First-principles data

Ba2HoInTe5 [Cmc21] was studied in DD-RSH-CAM (remark: 4f levels left out), where its calculated energy band gap equals 1.67 eV.

Within HSE06, Ag3Zn8AuSc4O16 [No. 164] is found to have a calculated energy band gap of 2.69 eV.

Within HSE06, Sr10As2Se7 [No. 58] is found to have a calculated energy band gap of 1.61 eV.

Rb2SrTaO3F3 [R3m] was studied in DD-RSH-CAM with spin-orbit coupling, where its calculated energy band gap equals 8.77 eV.